DFT results

1. hydrogen-covered InN(0001), reaction AlCH3(g) + H* → AlH(CH3)* (insertion in a surface bond) at a surface In atom, H on three top atoms in four, 1.30 nm² cell: r²SCAN+rVV10 (remark: not checked against measurements; a carrier lies partly on the slab's underside) adsorption energy before reaction (negative if bound) -2.77 eV, reaction energy from separated reactants to product -2.71 eV
2. hydroxylated monoclinic ZrO2(-111), with 4.5 bridging OH per nm², reaction O-H* + Zr(OtBu)4 → O-Zr(OtBu)3* + tBuOH (first ligand exchange), 1.33 nm² cell: RPBE//r²SCAN+rVV10 (remark: not checked against measurements; includes a rearrangement of the surface) reactant adsorption energy (negative if bound) 1.79 eV
3. amorphous SiO2 with 1.4 free OH groups per square nanometre, ligand transfer O* + WOF4 → O-WOF3* + F*, which hands F to a top Si atom (originally bonded to 4 O), 1.45 nm² cell: RPBE//r²SCAN+rVV10 (remark: not checked against measurements; one patch of a glass that a learned potential made; the site is in a strained three-membered ring; the surface is metastable, as it has a lower form) adsorption energy before reaction (negative if bound) 0.32 eV, reaction energy relative to the separated reactants -1.06 eV, energy change of reaction from isolated reactants to product, best site found -0.86 eV
4. clean AlN(10-10) surface, etch step CF3I(g) → CF2 (on 1 Al) + F (on 1 Al) + I (on 1 Al), where the CF2 is held only through its F, with no bond from its C to the surface (CF3I breaking its C-I bond), 0.93 nm² cell: RPBE//r²SCAN+rVV10 (remark: not checked against measurements) reactant adsorption energy (negative if bound) -0.49 eV
5. Si(110) with a monolayer of F (one on each outermost Si atom), etch step F2(g) → F (on the site's own Si and its neighbour Si) + F (on the site's own Si), with the surface's Si-Si (the named bond) parted (the first reaction of F2 near the Si-Si chain bond of (*Si)(*SiF)SiF2; once the site has reacted with 1 F2), 1.25 nm² cell: HSE06-D3(BJ)//r²SCAN+rVV10 (remark: not checked against measurements) reactant adsorption energy (negative if bound) -0.06 eV, product energy relative to the separated reactants -6.91 eV
6. Ge(111) with a monolayer of H (one on each outermost Ge atom), etch step (*Ge)GeBr3 + H2O(g) → *GeH + GeBr3(OH)(g) (H2O breaking the last Ge-Ge back bond), 1.25 nm² cell: rev-vdW-DF2//r²SCAN+rVV10 (remark: not checked against measurements) reactant adsorption energy (negative if bound) -0.25 eV, reaction energy from separated reactants to separated products 0.90 eV, reaction energy before product desorption (relative to isolated reactants) 0.54 eV, desorption energy of the gas-phase product 0.36 eV
7. H-covered Ge(001)-2×1, reaction CH3(g) + H* → CH4(g) (abstraction by a radical) at a surface Sn atom next to Ge, 2.56 nm² cell: HSE06-D3(BJ)//r²SCAN+rVV10 (remark: not checked against measurements; an electron probably moves on adsorption; the surface has already gained unpaired spins) adsorption energy before reaction (negative if bound) -0.62 eV
8. hydroxylated β-Ga2O3(010) with 5.8 terminal and 5.8 bridging OH/nm², reaction O-SnMe3* + H2O → O-SnMe2(OH)* + CH4 (co-reactant's ligand exchange; following O-H* + SnMe4 → O-SnMe3* + CH4; the grafted Sn is bonded to one O of the surface), 1.37 nm² cell: ωB97M-V//r²SCAN+rVV10 (remark: not checked against measurements) adsorption energy before reaction (negative if bound) -0.92 eV, reaction energy from separated reactants to separated products -0.98 eV, reaction energy from separated reactants to separated products, best site found -0.99 eV, energy of the adsorbed products relative to the separated reactants, before desorption -1.16 eV, desorption energy of the gaseous product 0.18 eV